Calculated properties

Q: What does rev-vdW-DF2 give for a sheet of Mo2S2SeTe (remark: doubtful)?
A: The electron affinity is 3.9 eV.

Q: What does DFT-PBEsol give for the (111) face of diamond (carbon) (slab thickness 8.2 Å, H-passivated)?
A: The electron affinity is 0.8 eV.

Q: What does DFT-PBEsol give for the K2NiO2 (110) surface (I4/mmm) (t_film = 8.3 Å)?
A: The electron affinity is 3.1 eV.

Task: estimate the HISS result for the (001) surface of NiSeS (P213) (5.7 Å film) (remark: doubtful).
Answer: electron affinity 4.6 eV

Task: estimate the r²SCAN+D3(BJ) result for a sheet of GaSF (R3m) (2 layers) (remark: doubtful).
Answer: electron affinity 3.3 eV

Task: estimate the PBEsol+D3(BJ) result for the LiCaGaF6 (11-20) surface (P312) (t_film = 5.1 Å).
Answer: electron affinity 2.9 eV

Q: What does mTASK give for a (010) film of SrSn2Se3 (roughly 11 angstroms thick, using the ordered phase's crystallographic axes)?
A: The electron affinity is 2.6 eV.

Task: estimate the hybrid DFT (HSE06) result for the strontium orthostannate (110) surface (Cmce) (t_film = 10.4 Å).
Answer: electron affinity 2.2 eV